Calculated properties

gaseous Si(tBu)F3, name: (tert-butyl)trifluorosilane by binary-encounter-Bethe (BEB) theory on G0W0 levels//ωB97X-D3(BJ) (remark: this method missed its lab check) → maximum of the total ionization cross section σ_ion(E) for electron collisions 16.4 Å²
HfO₂ in the polar orthorhombic Pca2_1 structure with S substituted on 1.56% of the anion sites, unstrained Hf₃₂O₆₃S supercell by LDA (remark: not checked against measurements) → a-axis length 5.199 Å, cell length b 4.996 Å, unit-cell parameter c 5.003 Å
Ni/W(110) (single adatom, 1.5% biaxial compression) by PBEsol (remark: the same calculation in r2SCAN+rVV10 missed its lab check on metal adatoms) → E_ads (vs. isolated atom, negative = bound) -5.433 eV
aqueous cleavage of the Si-O bond of SiF3-OAl(OH)3⁻ (a cluster model of a silicate of Al) by F⁻, explicit solvation by 3 further H2O, 1 mol dm⁻³ etchant, by an associative mechanism by ωB97M-V/SMD//B3LYP-D4 (remark: this method missed its lab check; continuum solvation is poor at so high a charge; includes the metal's uptake of water; the metal may hold too few waters; forms with a further bridge, which can be much lower, were left out) → electronic energy of the third intermediate (an adduct) with respect to the isolated reactants -84.2 kJ mol⁻¹, electronic energy of the fourth saddle point (Si–O dissociation step) relative to the separated-reactant asymptote -53.0 kJ mol⁻¹, electronic energy of the exit-channel complex relative to the separated-reactant asymptote -74.9 kJ mol⁻¹
monolayer puckered GeS (free-standing) containing Si_Ge by r2SCAN+rVV10 + SOC (remark: an unsure charge correction; such values missed their lab check) → transition level ε(-2/0) measured from the VBM 2.28 eV, transition level ε(-2/0) measured down from the CBM -0.33 eV, ε(0/-2) vs. vacuum -3.05 eV
palladium silicide (PdSi) (space group Pnma, #62), MnP-type phase, cell edges b < a < c, stretched along [010] with zero transverse and shear stresses by PBEsol → true axial stress σt under 1% tensile strain 0.72 GPa, true axial stress σt under 2.5% tensile strain 1.98 GPa, true axial stress σt under 5% tensile strain 4.34 GPa, true axial stress σt under 7.5% tensile strain 6.48 GPa, true axial stress σt under 10% tensile strain 8.61 GPa, true axial stress σt under 12.5% tensile strain 10.9 GPa
clean Rh(111), ordered monolayer of the phosphonic acid C18H39O3P (R-PO(OH)2 → RPO3H* + ½ H2, R = octadecyl), 4.6 molecules/nm², 2 per cell by rev-vdW-DF2 → gauche defect count of the molecular tails 0 per cell, ⟨N_bonds⟩ (molecule–surface) 2 per molecule, mean bonding distance between oxygen in the molecule and rhodium in the surface 2.13 Å
one H₂O molecule on suspended monolayer h-BN containing an 16-atom pore of four rings fused as in pyrene, edged by 10 atoms each terminated with one H, physisorbed on the upper side of the relaxed defect, whose two faces are inequivalent by r2SCAN+rVV10 → displacement of the most displaced sheet atom 0.14 Å, net magnetic moment 0.00 μ_B
oxidative addition reaction RuCl₂(CO)₂ + CH₄ → RuH(CH₃)Cl₂(CO)₂ in the gas phase by ωB97X-D3(BJ) (remark: a species has a lower, rearranged form) → Hirshfeld atomic charge q(Ru) in the product 0.40 e
gaseous AlCl3(thf), name: trichloro(tetrahydrofuran)aluminium by binary-encounter-Bethe (BEB) theory on G0W0 levels//ωB97X-D3(BJ) (remark: not checked against measurements) → total ionisation cross section σ_ion for 12 eV electrons 0.349 Å², total ionisation cross section σ_ion for 15 eV electrons 3.15 Å², total ionisation cross section σ_ion for 20 eV electrons 8.75 Å², total ionisation cross section σ_ion for 30 eV electrons 16.8 Å², total ionisation cross section σ_ion for 50 eV electrons 23.4 Å², total ionisation cross section σ_ion for 70 eV electrons 24.7 Å²
ZrSiO₄ (space group I4₁/amd, #141), nearest-neighbor S_O–Vac_O pair, at the energy minimum of the migration path by r2SCAN (remark: not checked against measurements) → Ω_rel for q = +2 with EF at the valence-band maximum 9.6 Å³, relaxation volume of the defect with charge +2, electron chemical potential at the CBM 18.5 Å³
bare Ag(111), ordered monolayer of the phosphonic acid C11H26NO3P (R-PO(OH)2 → RPO3H* + ½ H2, R = 11-aminoundecyl), 3.47 molecules per nm², 1 per cell by BEEF-vdW on rev-vdW-DF2 geometries (remark: this kind of calculation missed its lab check; such changes were mostly too negative) → ΔWF upon coating -0.98 eV
4H-SiC (P63mc) with S on 6.25% of the C sites (3.0×10²¹ cm⁻³), periodic array of neutral dopants, site beside 4 Si (hexagonal), at the undoped r2SCAN lattice, site symmetry 3m, no spin-orbit coupling by r2SCAN (remark: not checked against measurements; the structure may be peculiar to so small a cell; another form is close in energy, and other methods may prefer it; the conduction band edge is ill-defined) → ΔE of the lowest split CBM level (doped minus undoped) -2.473 eV, spectral weight of the lowest sublevel of the split CBM 13 %, shift of the second-lowest split CBM level upon doping -0.271 eV, spectral weight of the second-lowest level of the split conduction band edge 16 %, energy change from undoped to doped crystal for the third-lowest sublevel of the conduction band minimum -0.131 eV, spectral weight of the third-lowest level of the split bottom of the conduction band 41 %
gaseous PCl2(NEtMe), name: dichloro(ethylmethylamino)phosphine by G0W0@ωB97X-D3(BJ)//ωB97X-D3(BJ) (remark: not checked against measurements) → binding energy of occupied level 16 counted down from the HOMO, degenerate levels counted once 20.9 eV, binding energy of occupied level 17 counted down from the HOMO, degenerate levels counted once 22.8 eV, binding energy of occupied level 18 counted down from the HOMO, degenerate levels counted once 24.5 eV, binding energy of occupied level 19 counted down from the HOMO, degenerate levels counted once 24.7 eV, binding energy of occupied level 20 counted down from the HOMO, degenerate levels counted once 25.9 eV, binding energy of occupied level 21 counted down from the HOMO, degenerate levels counted once 29.0 eV
MFM capacitor at V = 0 (film: Pca21 Hf₀.₅Zr₀.₅O₂ (001), both electrodes: TiN (111) with Ti termination), 8 cation planes thick, ordered alloy, rock-salt TiN strained to fit the film, abrupt single-domain model, polarization counted from cubic fluorite, with Ta in place of the metal of the electrode's first plane at its top interface, at the bottom electrode by r2SCAN+rVV10 (remark: this method missed its lab check; includes any change in the interface's bonding) → electron barrier change ΔΦn upon polarization switching (away from the electrode minus toward it) 0.56 eV, eff. screening length 0.047 Å
low-cristobalite SiO₂(101) covered with NH₂ at an areal density of 4.9 nm⁻², N atom (in C6H18N3Zr; bonded to 2 C and Zr; one of 3 alike) of the adsorbed product of the step N-H* + Zr(NMe2)4 → N-Zr(NMe2)3* + HNMe2, adsorbed at an areal density of 0.61/nm² by HSE06 ΔSCF on r2SCAN+rVV10 geometries (remark: not checked against measurements; one of several forms of this termination; the surface is metastable, as it has a lower form; the product may have lower forms) → ΔEb(N 1s) vs. gas-phase Zr[N(CH3)2]4 (N bonded to 2 C and Zr) -0.98 eV
orthorhombic ZrO₂ (Pca21, No. 29) with 12.5% of its cations replaced by Al, one (001) cation plane being filled before the adjacent one is started, and 3.12% of its O sites left vacant to balance the charge, σ = 0, Zr₂₈Al₄O₆₂ simulation cell, monodomain, direction 1 = longest axis, direction 3 = +P defined from the fluorite structure by r2SCAN+rVV10 (remark: not checked against measurements; the polar phase is strongly distorted) → elastic constant C11 283 GPa, elastic constant C22 370 GPa, elastic constant C33 375 GPa, elastic constant C23 127 GPa, elastic constant C13 85 GPa, elastic constant C12 118 GPa
a-InGaO (In:Ga = 1:1), Ga atom (bonded to 4 O; 3.09 Å from the defect) at interstitial H (charge +1; as a hydroxyl; nearest metals In at 2.5 Å, Ga at 2.5 Å, Ga at 2.7 Å, Ga at 3.1 Å and Ga at 3.1 Å) by r2SCAN (remark: not checked against measurements; a learned potential made the glass; includes a lasting rearrangement of the glass; without the cell's charged background, about 0.2 eV higher per unit of positive charge; with the core hole its sign may differ) → initial-state contribution to the Ga 1s binding energy shift from the average over Ga atoms in the defect-free film 0.19 eV, defect-induced initial-state shift in the Ga 1s binding energy of the same atom 0.17 eV
interstitial O near the Si(001)/Al₂O₃ interface, 7.7 Å into the Si from interface 2, the lower (001) face of Si against Al2O3, bonded to 2 Si at charge 0, Fermi level at the VBM of Si, against O2 molecules by HISS (remark: one site in one model; not converged with the cell's size; not checked against measurements) → formation energy, charge state 0 -3.05 eV
a-InGaZnO₄ (6.9 OH/nm²), band of the bend of OH bonded to Ga and In (one mode per cell) at the reacting site before the step O-H* + O-Si(SiCl3)Cl2* → (O)2Si(SiCl3)Cl* + HCl (earlier: Si2Cl6 binds at O-H and loses Cl as HCl; SiCl3 = trichlorosilyl), slab model with a cell area of 1.2 nm² by PBEsol (remark: not checked against measurements; one small patch, and a learned potential made the glass) → per-cell infrared absorption intensity for light polarized normal to the surface 0.3 km/mol
β-ZrF4(100) with one added ZrF4 unit, reaction Zr* + 4 F* + Hacnac(g) → ZrF3(acnac)(g) + HF(g) (acnac = 4-iminopent-2-en-2-olate) at the added Zr atom (originally bonded to 6 F), 1.54 nm² cell by RPBE//r2SCAN+rVV10 (remark: r2SCAN+rVV10 missed its lab check on which materials etch) → overall ΔE per removed atom -0.01 eV
the gas-phase ion-pair formation e⁻ + PH(NMe2) → PH⁻ + NMe2⁺ (rearranged) + e⁻ by ωB97M-V//ωB97X-D3(BJ) (remark: not checked against measurements) → thermochemical threshold at 0 K 7.73 eV
bare GaN(10-10), etch step *NH2 + *NH → *N + NH3(g) (NH3 forming from NH2 and a neighbouring NH; once the site has reacted with 3 HBr), 0.99 nm² cell by transition-state theory on HSE06-D3(BJ)//r2SCAN+rVV10 (remark: not checked against measurements; the initial surface may have a lower form; the products lie above the transition state) → log10 of the barrier-crossing rate constant in s⁻¹ at 25 °C -40.6, log10 of the barrier-crossing rate constant in s⁻¹ at 250 °C -17.2, log10 of the barrier-crossing rate constant in s⁻¹ at 600 °C -4.7
aqueous [Ti(C2O4)2(OH)(H2O)]⁻, distorted octahedral, singlet, ligand bound by 4 carboxyl O; ligand, in any protonation state: oxalate by ωB97M-V/SMD//B3LYP-D4 with no outer waters → E(HOMO) -10.186 eV, E(LUMO) (may correspond to a diffuse state) -0.516 eV, solvation energy ΔE_solv in implicit solvent -301.8 kJ mol⁻¹, μ about the COM 15.87 D